At the LAK with a full core hole on r²SCAN geometries level, an O atom (neighbours Ga at 1.96 Å (which has 5 O), Zn at 2.06 Å (5 O), In at 2.11 Å (5 O), In at 2.32 Å (5 O); 2.42 Å from the defect) at an O vacancy (charge +2; the missing O was bonded to 2 In, 1 Ga and 1 Zn; nearest metals In at 2.1 Å, Ga at 2.2 Å, In at 2.3 Å, Zn at 2.6 Å and In at 3.2 Å) in amorphous phase of In-Ga-Zn-O with 2:3:1 cation stoichiometry (remark: such values missed their lab check; a learned potential made the glass) shows a defect-induced shift of the same atom's O K-edge onset of -0.12 eV and a centre-of-gravity shift of the O K-edge absorption spectrum with respect to the same atom in the defect-free cell of -0.30 eV.
According to r²SCAN with half a core hole, an O atom (neighbours In at 2.09 Å (which has 3 O), In at 2.20 Å (5 O), In at 2.30 Å (6 O); 3.23 Å from the defect) at an O vacancy (charge 0; the missing O was bonded to 3 In and 1 Ga; nearest metals In at 1.5 Å, In at 2.1 Å, In at 2.4 Å, Ga at 2.8 Å and In at 3.7 Å) in a-InGaZnO4 cooled at a rate of 270 × 10¹² K/s (remark: such values missed their lab check; a learned potential made the glass) has a defect-induced shift of the same atom's O K-edge onset of -0.52 eV and a centre-of-gravity shift of the O K-edge absorption spectrum with respect to the same atom in the defect-free cell of -0.42 eV.
At the LAK with a full core hole on r²SCAN geometries level, an O atom (neighbours Ga at 1.78 Å (which has 5 O), Ga at 1.78 Å (4 O); 3.88 Å from the defect) at an O vacancy (charge 0; the missing O was bonded to 2 In and 2 Ga; nearest metals Ga at 1.0 Å, Ga at 2.2 Å, In at 2.2 Å, In at 2.8 Å and Ga at 3.2 Å) in amorphous ternary oxide containing indium and gallium in a mole ratio of 1 to 5 (remark: such values missed their lab check; a learned potential made the glass) shows a defect-induced shift of the same atom's O K-edge onset of -1.23 eV and a centre-of-gravity shift of the O K-edge absorption spectrum with respect to the same atom in the defect-free cell of -0.26 eV.